Simulation summary

Au2SiS3 (Cmc21) / r²SCAN / softest optical mode frequency at q = 0 (negative if unstable): 34.49 cm-1 / average electronic part of the relative permittivity: 5.774 / directionally averaged long-wavelength refractive index: 2.403
PbFCl-type ClGdO / r²SCAN / softest optical mode frequency at q = 0 (negative if unstable): -185.8 cm-1
Ba2BiSb2 (barium bismuth antimonide) (Immm, orthorhombic) / HSE06 / softest optical mode frequency at q = 0 (negative if unstable): 53.18 cm-1
Cl (Cmce, orthorhombic), at 2 GPa / BLYP+D3 / softest optical mode frequency at q = 0 (negative if unstable): 14.53 cm-1
Pb2TiNbO6 (lead titanium niobium oxide) (P4/mmm, tetragonal) / HSE06 / softest optical mode frequency at q = 0 (negative if unstable): -46.13 cm-1
Au2CdI4 (gold cadmium iodide) (P-42m, tetragonal), lattice parameters set to Ag2CdI4 values / GGA-PBEsol / softest optical mode frequency at q = 0 (negative if unstable): 10.95 cm-1
B19 PtTi (Pmma, orthorhombic) / HSE12s+SOC / softest optical mode frequency at q = 0 (negative if unstable): 76.62 cm-1
Al5As3N2 (R3m, rhombohedral), lattice parameters set to Ga5N2As3 values / GGA-PBEsol / softest optical mode frequency at q = 0 (negative if unstable): 52.61 cm-1
Fe4Pt5 intermetallic (I4/mmm, tetragonal) / EAM (force field) / softest optical mode frequency at q = 0 (negative if unstable): 61.57 cm-1
AsGaGeSe (P3m1, trigonal) / PET-OMAD-S+D3(BJ) (machine-learned potential) / softest optical mode frequency at q = 0 (negative if unstable): 49.04 cm-1
AlAsIn2Sb2 (I-4m2, tetragonal) / GGA-PBEsol / softest optical mode frequency at q = 0 (negative if unstable): 45.30 cm-1
MgZnSnO4 (magnesium zinc tin oxide) (Imma, orthorhombic) / PET-OMat-S+D3(BJ) (machine-learned potential) / softest optical mode frequency at q = 0 (negative if unstable): 109.3 cm-1 / orientation-averaged phonon thermal conductivity at 300 K: 18.01 W/m·K / isotropic average of the lattice thermal conductivity tensor at 300 K in the absence of isotopic disorder: 18.67 W/m·K
Al3AsP2 (I-4m2, tetragonal), at 2 GPa / GGA-PBEsol / softest optical mode frequency at q = 0 (negative if unstable): 97.33 cm-1 / orientation-averaged phonon thermal conductivity at 300 K: 41.68 W/m·K / phonon thermal conductivity perpendicular to the c-axis at 300 K: 46.65 W/m·K / isotropic average of the lattice thermal conductivity tensor at 300 K in the absence of isotopic disorder: 41.68 W/m·K
Pb2CdSnTe4 (R3m), -1% uniaxial strain along [0001] / GGA-PBEsol / softest optical mode frequency at q = 0 (negative if unstable): 43.87 cm-1
Mg2Mn5Se2Te5 (R3m, rhombohedral) / SevenNet-0 (machine-learned potential) (remark: not the ground state) / softest optical mode frequency at q = 0 (negative if unstable): 14.90 cm-1
NaAgAl2S4 (sodium silver aluminum sulfide) (I-4, tetragonal), biaxially strained by +2% in the (001) plane, cell otherwise fixed / GGA-PBEsol / softest optical mode frequency at q = 0 (negative if unstable): 59.07 cm-1
AgCl4H2Rb (I222, orthorhombic) / MACE-MPA-0 (machine-learned potential) / softest optical mode frequency at q = 0 (negative if unstable): -40.24 cm-1
AgIr2Sn2 intermetallic (P-3m1, trigonal) / HSE06 / softest optical mode frequency at q = 0 (negative if unstable): 75.04 cm-1
S2Se4SiSn2 (P3m1, trigonal), at 3 GPa / PET-OMat-S+D3(BJ) (machine-learned potential) / softest optical mode frequency at q = 0 (negative if unstable): 29.77 cm-1
Be2Se4TeZn3 (R3m, rhombohedral) / r²SCAN / softest optical mode frequency at q = 0 (negative if unstable): 41.05 cm-1
CdSe (cadmium selenide) (R3m, rhombohedral) / HSE06 / softest optical mode frequency at q = 0 (negative if unstable): 25.89 cm-1
Cs3Au2Br (cesium gold bromide) (Immm, orthorhombic) / vdW-DF3-opt2 / softest optical mode frequency at q = 0 (negative if unstable): 21.44 cm-1
RuGe2 (ruthenium germanide) (C2/m, monoclinic), at 15 GPa / r²SCAN / softest optical mode frequency at q = 0 (negative if unstable): 140.8 cm-1
Ta2Pb intermetallic (I4/mmm, tetragonal) / optB88-vdW / softest optical mode frequency at q = 0 (negative if unstable): 111.7 cm-1